Computed values

Compound; Case; Functional; Remark; ΔE vs. F(ads) [eV]
interstitial fluorine just below the Si/Ti-terminated (0001) surface of Ti5Si3; the most weakly bound atom of an adsorbed layer of 10.4 F atoms/nm² (5 per cell), with the others left on the surface, most stable site 2.15 to 4.3 Å deep; r2SCAN+rVV10 on rescaled rev-vdW-DF2 geometries; "the same calculation in rev-vdW-DF2 missed its lab check on pure metals; the slab may have a lower magnetic state; reference state: metastable, as a structure with one of the layer's atoms under the surface lies lower"; -1.00
F occupying an interstitial site under the Si-terminated (10-11) surface of hex-MoSi2; the most weakly bound atom of an adsorbed layer of 5.6 F atoms/nm² (4 per cell), with the others left on the surface, most stable site 2.15 to 4.3 Å deep; r2SCAN+rVV10 on rescaled rev-vdW-DF2 geometries; "the same calculation in rev-vdW-DF2 missed its lab check on pure metals; metastable, as a structure with a displaced host atom lies lower"; 5.16